Computed values

[r2SCAN-D4//ωB97X-D3(BJ)] gas-phase dissociative ionization e⁻ + EtNH2 → CH3CHNH2 + H⁺ + 2 e⁻, parent molecule: ethylamine: thermochemical threshold energy at 0 K = 17.23 eV